Computed values

Crystal, Symmetry, Case, Method, E_vac − E_CBM [eV]
Au2S4SnSr, I222, "(100) facet, 6.5 Å film", r2SCAN meta-GGA, 3.53
S10Sn2Ti2Zr, C2/m, "two-dimensional crystal, 2 layers", SOGGA, 5.82
GaAl4P2Sb3, Cm, "(010) surface, 4.2 Å film", r²SCAN+rVV10, 3.67
Ca2GeS4, Fddd, "(001) facet, 11.3 Å film", DFT-LDA, 4.23